* LaIr₂Zn₂B (space group P4/mmm, #123), neutral La vacancy defect, 24-atom cell, from the pure elements: r2SCAN meta-GGA ΔE_f 3.74 eV
* La₂NiGaSi₂ (space group Imm2, #44), (100) surface plane, 8.3 Å film: HSE03 near-Fermi-level density of states (DOS, window half-width ≈ 0.2 eV) 0.471 states/eV per atom
* Y₃Pd₂Sn₃ (space group P31m, #157), Pt incorporated on the Pd sublattice, 1 in 6: DFT-LDA (remark: doubtful: it includes the strain energy of another functional's geometry) energy of substitution -0.52 eV
* CaOBr, Te incorporated on the Br sublattice in a sheet, 1 in 8: r2SCAN+rVV10 (remark: doubtful) IP 6.28 eV
* SrIr₂GaSn (space group Cmme, #67), Sb incorporated on the Sn sublattice, 1 in 6: HSE06 hybrid DFT near-Fermi-level density of states (DOS, window half-width ≈ 0.4 eV) 0.346 states/eV per atom
* Rh₂CuAl (space group Fm3̄m, #225), (110) surface plane, 6.3 Å film: rev-vdW-DF2 (remark: doubtful: it includes the strain energy of another functional's geometry) E_surf 2.13 J/m²
* In₂Se (indium(I) selenide) (space group P6₃/mmc, #194): DFT (PBEsol) near-Fermi-level density of states (DOS, window half-width ≈ 0.4 eV) 0.343 states/eV per atom
* TaMo₃ReS₁₀ (space group Cm, #8), ultrathin sheet, 1 layer: HSE12s calculated electronic band gap 1.03 eV
* MnBiO₄ (space group Cmmm, #65): PBEsol+DMFT maximum long-time d-shell magnetic moment in the paramagnetic phase 3.370 μB, largest equal-time local magnetic moment of any d shell 3.547 μB
* HfVO4 (space group P21/c): HISS calculated electronic band gap 3.84 eV
* Au₃Ga₂Al (space group Pmmn, #59), (001) surface plane, 5.2 Å film: HSE06 hybrid DFT (remark: doubtful) electron work function 4.44 eV
* Sr₃Sc₄O₉ (space group R3, #146), Sn incorporated on the Sc sublattice (site 2 of 4), 1 in 8: EV93 (remark: doubtful: the moment doesn't fit the electron count, so bands are partly filled on this k-mesh) net spin magnetisation per cell 0.875 μB, largest on-site spin moment 0.321 μB